[rigid-ion Morse (force field)] titanium orthosilicate [Pmmm, no. 47]: atomic volume = 9.4 Å³ per atom